When amorphous W39Si23N38 (without spin) is calculated with RPBE on rescaled r2SCAN cells (remark: not checked against measurements; a learned potential made the glass), the density is 10.66 g/cm³. When free-standing defect-free H-phase MoS2 monolayer with one Ir adatom, at 6% biaxial tensile strain is calculated with RPBE on r2SCAN+rVV10 geometries (remark: the same calculation in r2SCAN+rVV10 missed its lab check), the binding energy (at its deepest site, against the free atom, positive if bound) is 3.70 eV and the energy relative to the free atom (at the transition state for passing through) is -2.32 eV. When the H_i defect in wurtzite indium mononitride (space group P6_3mc, #186) is calculated with DFT (r2SCAN), the distance from the H atom to its nearest neighbour, N (charge +1) is 1.03 Å. When Sn-doped monoclinic HfO2 (P21/c) with 6.25% of cation sites substituted (epitaxial constraint: polar phase (111), biaxial strain -2%, orientation of lowest energy for this phase, 1 SQS, Hf30Sn2O64) is calculated with DFT (PBEsol) (remark: not checked against measurements; the monoclinic phase is strongly distorted), the mean static permittivity (at fixed strain) is 20.5, the static permittivity normal to the film (at fixed strain, with its long axis at about 55° to the film's normal, its twofold axis at about 55° to the film's normal and the normal within its acute angle) is 19.9, the mean optical permittivity is 4.93, the lowest principal static permittivity (at fixed strain) is 14.9, the middle principal static permittivity (at fixed strain) is 20.1 and the highest principal static permittivity (at fixed strain) is 26.6. We ran r2SCAN ΔSCF on r2SCAN+rVV10 geometries on an N atom (bonded to 3 H, and to Al of the surface) of intact adsorbed NH3 on am-Al2O3 with a surface OH concentration of 7.2 per nm² (surface concentration Γ = 0.90 nm⁻²) (remark: not checked against measurements; one small patch, and a learned potential made the glass; the surface is metastable, as it has a lower form) and found that its core-level N 1s binding-energy shift (relative to N bonded to 3 H in gaseous NH3) is 1.20 eV, its initial-state part of the N 1s shift (relative to N bonded to 3 H in gaseous NH3) is 2.42 eV and its final-state (screening) part of the N 1s shift (relative to N bonded to 3 H in gaseous NH3) is -1.22 eV. When anatase-type TiO2 containing 1 interstitial H and 1 Ti-site Ga for every 8 formula units (most stable arrangement identified, P1 cell fully relaxed at 0 GPa, ideal anatase axis convention with a ≤ b) is calculated with DFT (PBEsol) (remark: not checked against measurements), the lattice constant a is 3.759 Å, the lattice constant b is 3.769 Å, the lattice constant c is 9.632 Å, the volume per formula unit is 34.11 Å³ and the largest deviation of a cell angle from 90° is 0.4 degrees. We ran transition-state theory on r2SCAN+rVV10 on the etch step (*Ge)(*Si)(*SiCl)SiCl + HCl(g) → (*Ge)(*Si)SiCl2 + *SiHCl (HCl breaking the Si-Si dimer bond; Ge in place of one of the site's Si neighbours) on Si(100)-(2×1):Cl with one Cl on each dimer atom (lateral cell area of 1.18 nm²) (remark: this method missed its lab check on barriers; a lower path may exist) and found that its log10 of the rate of crossing the barrier in s⁻¹ (from the gas at 1 Torr, per free site, 25 °C) is -22.9, its log10 of the rate of crossing the barrier in s⁻¹ (from the gas at 1 Torr, per free site, 250 °C) is -12.0, its log10 of the rate of crossing the barrier in s⁻¹ (from the gas at 1 Torr, per free site, 600 °C) is -6.1 and its log10 of the rate constant of crossing the barrier in s⁻¹ (from the adsorbed state, 25 °C) is -16.8. We ran harmonic transition-state theory on RPBE//rev-vdW-DF2 on CH_ads + O_ads → OH_ads + C_ads on the (211) surface of rhodium and found that its log10 of the forward rate constant in s⁻¹ (200 °C, per site at unit coverages) is 2.0, its log10 of the forward rate constant in s⁻¹ (300 °C, per site at unit coverages) is 3.8, its log10 of the forward rate constant in s⁻¹ (400 °C, per site at unit coverages) is 5.2 and its log10 of the backward rate constant in s⁻¹ (300 °C, per site at unit coverages) is 1.6. When an O atom (of a hydroxyl; neighbours Zn at 1.98 Å (which has 4 O), In at 2.16 Å (5 O), Zn at 2.33 Å (4 O); H at 1.014 Å; 1.01 Å from the defect) at an O vacancy holding two H (charge +2; as one H on metal and a hydroxyl; the missing O was bonded to 1 In and 2 Zn; nearest metals Zn at 1.9 Å, In at 2.2 Å, Zn at 2.4 Å, In at 3.1 Å and Zn at 3.6 Å) in amorphous In-Ga-Zn oxide (In:Ga:Zn = 2:1:3) is calculated with DFT (r2SCAN) (remark: not checked against measurements; a learned potential made the glass; without the cell's charged background, about 0.2 eV higher per unit of positive charge; with the core hole its sign may differ), the initial-state O 1s binding-energy shift (relative to its element's mean in the defect-free film) is 0.63 eV and the initial-state O 1s binding-energy shift (relative to the same atom without the defect) is 1.24 eV. We ran ωB97X-D3(BJ) on the product complex of the gas-phase ligand exchange Rh(CH2CHCH2)3 + SiH2Cl2 → Rh(CH2CHCH2)2Cl + SiH2ClCH2CHCH2 (singlet) and found that its Rh-C distance (bond that the reaction breaks) is 2.28 Å, its Rh-C Mayer bond order (bond that the reaction breaks) is 0.90, its Si-Cl distance (bond that the reaction breaks) is 3.36 Å, its Si-Cl Mayer bond order (bond that the reaction breaks) is 0.04, its Rh-Cl distance (bond that the reaction forms) is 2.41 Å and its Rh-Cl Mayer bond order (bond that the reaction forms) is 0.71. We ran B3LYP-D4/C-PCM on the intermediate in the aqueous cleavage of the Sn-O bond of Sn(OH)3-OIn(OH)2(H2O) (a cluster model of an oxide of In, Ga, Zn or Sn, such as IGZO or ITO) by HF (3 further explicit waters, etchant at 1 mol/L, a path on which the metal first binds the new group; at this point: with the bond whole and a new group other than water on the metal) and found that its Sn-O distance (bond to the leaving group) is 2.121 Å, its Sn-F distance (new bond) is 2.023 Å and its angle between the new bond and the bond to the leaving group is 90 degrees. When the etch step *IrF2 + *F → IrF3(g) (the Ir is an adatom, and takes F from the terrace) on Ir(111) with its terrace covered by 1.0 F per nm² (lateral cell area of 1.02 nm²) is calculated with r2SCAN+rVV10 (remark: a structure isn't fully relaxed; the open-shell product is less sure), the zero-point correction to the reaction energy (to the separated products) is -0.01 eV. We ran rev-vdW-DF2 on r2SCAN+rVV10 geometries on single Mg atom on freestanding 1T-ZrS2 monolayer with two S vacancies at nearest sites on opposite faces (remark: the same calculation in r2SCAN+rVV10 missed its lab check; the empty opening is metastable) and found that its binding energy (at its deepest site, against the free atom, positive if bound) is 1.51 eV, its energy relative to the free atom (at the transition state for passing through) is -0.12 eV, its energy relative to an adatom on the pristine sheet (at its deepest site) is 0.20 eV and its energy relative to an adatom on the pristine sheet (at the transition state for passing through) is 1.60 eV. When substitutional Re on the W site in amorphous WN (mean of the per-site values) is calculated with RPBE on r2SCAN geometries (remark: not checked against measurements; a learned potential made the glass), the substitution energy (against bulk Re and bulk W) is 0.79 eV. When an In atom (bonded to 6 O; 3.17 Å from the defect) at interstitial H (charge +1; as a hydroxyl; nearest metals Zn at 2.3 Å, In at 2.6 Å, Ga at 2.7 Å, In at 2.7 Å and In at 2.9 Å) in amorphous In-Ga-Zn-O (In:Ga:Zn = 4:1:1) is calculated with LAK on r2SCAN geometries (remark: such values missed their lab check, which had only other elements; a learned potential made the glass; includes a lasting rearrangement of the glass), the quadrupole coupling C_Q of ¹¹⁵In is -153 MHz. When the reaction Si-C + NH3 → Si-NH2 + H-C of one molecule with one Si-C bond in a-SiC:H with 42 at.% H (modeled as Si40C44H60) (at one 1.91 Å bond picked as typical, with the attacked Si bonded to 4 C, and the leaving C to 1 H and 3 Si at angles of 107°, 111° and 115° to the bond, before the molecule comes) is calculated with r2SCAN+rVV10 (remark: the glass is a bond-switching model), the Bader charge of the attacked Si is 2.74 e and the Bader charge of the leaving C is -2.11 e.